Simulation summary

## Ca2VO3 (No. 71)
r2SCAN+U results
stiffness coefficient c11: 254 GPa
stiffness coefficient c12: 57.2 GPa
stiffness coefficient c13: 95.2 GPa
stiffness coefficient c22: 284 GPa
stiffness coefficient c23: 58.6 GPa
stiffness coefficient c33: 245 GPa

## BaPtIn (P213)
r2SCAN results
stiffness coefficient c11: 60.3 GPa
stiffness coefficient c12: 40.1 GPa
stiffness coefficient c44: 9.9 GPa

## Mn2OF3 (No. 74)
r2SCAN+U results
stiffness coefficient c44: 17.5 GPa
stiffness coefficient c55: 35.8 GPa
stiffness coefficient c66: 53.6 GPa

## LaRhIr2B (P4/mmm)
r2SCAN results
stiffness coefficient c11: 364 GPa
stiffness coefficient c12: 132 GPa
stiffness coefficient c13: 124 GPa
stiffness coefficient c33: 313 GPa
stiffness coefficient c44: 51.7 GPa
stiffness coefficient c66: 71.9 GPa